Computed values

DFT (r2SCAN) predicts that a random alloy of Ca2Ga1.286Al0.714O5 (space group Ima2, orthorhombic) has a mean first-shell distance R for Ga–O pairs of 1.94 Å and a mean first-shell distance R for Al–O pairs of 1.87 Å.

r²SCAN+rVV10 gives a random alloy of PbxBa1−xTe (x = 0.743) (space group Fm-3m, cubic) a mean first-shell distance R for Pb–Te pairs of 3.29 Å and a mean first-shell distance R for Ba–Te pairs of 3.42 Å.